DFT results

SrIr2P2 [P3221] / DFT (r2SCAN) / E_form -1.04 eV per atom
NaAgO [I4/mmm], (001) surface / DFT (r2SCAN) / E_surf 0.42 J/m²